{"formula": "InGaZnO4 (amorphous)", "case": "O atom (neighbours Ga at 1.79 Å (which has 4 O), Zn at 1.91 Å (4 O), Zn at 1.93 Å (4 O)), pristine, quenched model 5, 1 eV broadening, energies calibrated against the measured ZnO peak", "xc": "r2SCAN with a full core hole", "remark": "not checked against measurements; a learned potential made the glass", "peak cross-section of the O K-edge absorption (1st of 2 peaks) [Mb]": 1.02, "peak cross-section of the O K-edge absorption (2nd of 2 peaks) [Mb]": 1.06}
{"formula": "dried non-crystalline SiO2 featuring exposed, strained Si sites and free OH groups at an areal density of 1.4 nm⁻²", "case": "reaction SiH4 → SiH3* + H* (opening one of the surface's Si-O bonds), supercell area of 1.45 nm²", "xc": "r2SCAN+rVV10", "remark": "one patch of a glass that a learned potential made; the slab has a lower form", "Bader charge of the reacting O atom at the transition state [e]": -1.68, "Bader charge of the reacting H atom at the transition state [e]": -0.75}